Computed values

HfSn3S2Se6 in Pm, No. 6 was studied in rVV10, where its computed energy of the lowest unoccupied state relative to the highest occupied state equals 0.000 eV. Within vdW-DF-cx, a substitutional lead impurity at the bismuth site (Pb_Bi) in KBiO2 in C2/c, No. 15 (1/8 substitution) is found to have a cell spin magnetic moment of 1 Bohr magnetons and a maximum spin magnetic moment on a single atom of 0.220 Bohr magnetons. Within rVV10, a substitutional gallium impurity at the tantalum site (Ga_Ta) in L12 TaCo3 in Pm-3m, No. 221 (1/8 substitution) is found to have a density of states within about 0.4 eV of the Fermi energy of 1.262 states/eV per atom. Neutral titanium on the palladium site (Ti_Pd) in Ti2Pd2InSb in Fdd2, No. 43 (24 atoms per supercell, pure elements as reference) was studied in r²SCAN, where its E_form equals 2.89 eV. A substitutional calcium impurity at the titanium site (Ca_Ti) in LiNbO3-type zinc metatitanate (1/8 substitution) was studied in r²SCAN, where its cell spin magnetic moment equals 2 Bohr magnetons and its maximum spin magnetic moment on a single atom equals 0.209 Bohr magnetons. A substitutional strontium impurity at the potassium site (Sr_K) in KNa2CrO4 in I-42m, No. 121 (1/4 substitution) was studied in GGA-PBEsol, where its density of states within about 0.4 eV of the Fermi energy equals 0.322 states/eV per atom, its degree of spin polarisation around EF equals 99.76 %, its cell spin magnetic moment equals 5 Bohr magnetons and its maximum spin magnetic moment on a single atom equals 0.967 Bohr magnetons. Within SG4, a substitutional hydrogen impurity at the oxygen site (H_O) in La3SnO2 in I4/mmm, No. 139 (1/10 substitution) is found to have a density of states within about 0.4 eV of the Fermi energy of 0.504 states/eV per atom. Within r2SCAN+D3(BJ), Hf2ZrS3Se3 in P31m is found to have an electron band mass of 0.60 m₀. A substitutional silicon impurity at the gallium site (Si_Ga) in Mo2Ga2C in P63/mmc, No. 194 (1/16 substitution) was studied in HSE, where its density of states within about 0.4 eV of the Fermi energy equals 0.284 states/eV per atom. A neutral copper interstitial (Cu_i) in TiCuSb in I4/mmm, No. 139 (30-atom host supercell) was studied in r²SCAN, where its maximum atomic displacement in the host lattice equals 1.140 Å. Within r2SCAN0, 4H-zinc sulphide is found to have a computed maximum bandgap in the neighbourhood of the Fermi energy of 4.449 eV and a computed energy of the lowest unoccupied state relative to the highest occupied state of 4.449 eV. In the lab, it shows a band gap of 3.85 eV (4H). A (100) thin film of Sc5SiSe4 (~9 Å slab cut parallel to {310} of the cubic parent structure, with S occupying the outermost Se sites) was studied in DFT-LDA, where its work function φ equals 3.34 eV. the (10-11) ordered Sr0.5Ca0.5Sn3 surface in R-3m, No. 166 (11.5 Å thick) was studied in WC, where its work function φ equals 3.38 eV. Within rVV10, a two-dimensional crystal of CoI3 in C2/m, No. 12 (3 monolayers) (remark: doubtful) is found to have a direction-averaged hole mass mh (harmonic mean) of 2.482 m₀. A neutral phosphorus vacancy (V_P) (site 5 of 5) in Ga6AlP5As2 in Cm, No. 8 (42 atoms per supercell, pure elements as reference) was studied in DFT-LDA (remark: doubtful: it includes the strain energy of another functional's geometry), where its E_form equals 4.00 eV. A substitutional sodium impurity at the calcium site (Na_Ca) in KCaCl3 (potassium calcium chloride) in Cmcm, No. 63 (1/6 substitution) was studied in r2SCAN+D3(BJ) (remark: doubtful: it includes the strain energy of another functional's geometry), where its substitution energy E_sub equals 5.23 eV. Within GGA-PBEsol, Th4PNAs2O2 in Pm (remark: doubtful) is found to have an average high-frequency dielectric constant of 11.93 and an isotropically averaged refractive index n(λ → ∞) of 3.454. A substitutional bismuth impurity at the sulfur site (Bi_S) (site 2 of 3) in TiS3 (titanium trisulfide) in P21/m, No. 11 (1/24 substitution) was studied in HSE06+D3(BJ) (remark: doubtful: it includes the strain energy of another functional's geometry), where its substitution energy E_sub equals 1.96 eV. A substitutional antimony impurity at the germanium site (Sb_Ge) in Hf4GeC2Bi in P-6m2, No. 187 (1/4 substitution) was studied in r²SCAN, where its unit-cell edge length a equals 3.377 Å, its unit-cell parameter c equals 13.91 Å, its doped-site bond distance d_avg, averaged over the 6 nearest neighbours equals 2.923 Å and its change in cell volume per atom equals 1.163 %. Within HSE, the (010) surface of Pd2Ni in Immm (9.2 Å film) (remark: doubtful: it includes the strain energy of another functional's geometry) is found to have a surface energy per unit area of 1.36 J m⁻². HfBi3 in Cmcm was studied in r²SCAN, where its K0 equals 62 GPa. the (010) anti-PbCl2-type rubidium telluride surface (5.5 Å thick) was studied in r²SCAN, where its surface energy per unit area equals 0.18 J m⁻². Within r²SCAN, a substitutional chromium impurity at the magnesium site (Cr_Mg) in akimotoite (magnesium metasilicate) in R-3, No. 148 (1/8 substitution) (remark: doubtful: the run may have ended in a false, metastable or unconverged electronic or spin state) is found to have a substitution energy E_sub of 3.58 eV. YSc3Rh4Te4 in P-43m, No. 215 was studied in SCAN (remark: doubtful: it includes the strain energy of another functional's geometry), where its mixing energy relative to ScRhTe and YRhTe in the F-43m structure equals 8.131 meV per atom. ZnCd7SeTe7 in Pmm2, No. 25 was studied in M08-SO, where its absorption edge at α = 10 μm⁻¹ equals 3.750 eV, its power reflection coefficient at 589 nm equals 19.21 %, its real refractive index (589 nm) equals 2.560 and its real refractive index (193 nm) equals 3.113. Within DD-r2SCANH, neutral nitrogen on the carbon site (N_C) in Mn2FeC6N6 in P-31m, No. 162 (30-atom host supercell) is found to have a computed energy of the lowest unoccupied state relative to the highest occupied state of 2.640 eV, a cell spin magnetic moment of 1 Bohr magnetons and a maximum spin magnetic moment on a single atom of 4.536 Bohr magnetons. Within revPBE0, Ba3SSe2 in C2/c, No. 15 is found to have a computed maximum bandgap in the neighbourhood of the Fermi energy of 3.729 eV and a computed energy of the lowest unoccupied state relative to the highest occupied state of 3.729 eV. ScCoPt2 in P4/mmm was studied in GGA-PBEsol, where its volume equals 14.5 Å3/atom. The (100) surface of NbNi8 in I4/mmm (15.0 Å film) was studied in HSE (remark: doubtful), where its work function φ equals 4.40 eV. Zn substituting for Hg (next to 4 Se) in CdHg4SSe4 in F222 (1 in 12) was studied in Hartree-Fock+SOC, where its computed maximum bandgap in the neighbourhood of the Fermi energy equals 5.875 eV and its computed energy of the lowest unoccupied state relative to the highest occupied state equals 5.875 eV. Within r²SCAN, the (110) ScTi4In5 surface in P4/mmm, No. 123 (8.5 Å thick) is found to have a work function φ of 4.00 eV. Mo3Rh5 in Amm2, No. 38 was studied in r2SCAN+rVV10, where its density of states within about 0.4 eV of the Fermi energy equals 0.746 states/eV per atom.